Within RPBE//PBE0-D3(BJ), the gas-phase reaction Si2Cl6 → SiCl4 + SiCl2 (remark: not checked against measurements) is found to have a reaction enthalpy at 298 K of 106.7 kJ/mol.
Within rev-vdW-DF2//PBE0-D3(BJ), the gas-phase reaction MoO2I → MoOI + O (remark: not checked against measurements) is found to have a reaction enthalpy at 298 K of 686.0 kJ/mol.
4-layer WS2 with mixed R- and H-type stacking (AbA BcB CbC BcB) (stacking sequence read from the bottom up, capital letters denote anions) was studied in r2SCAN+rVV10 (remark: not checked against measurements), where its interlayer binding energy (per interface) equals 22.48 meV/Å², its electrostatic potential step (vacuum above minus below) equals -54.3 mV and its out-of-plane 2D polarization (positive upward) equals -0.481 pC/m.
Within optB88-vdW//rev-vdW-DF2, the reaction CCHCHCCHC* → CHCCHCHC* + C* on Rh(111) precovered with 4.0 CO per nm² (1.01 nm² cell) (remark: not checked against measurements) is found to have a reaction energy (each species adsorbed separately) of 0.12 eV.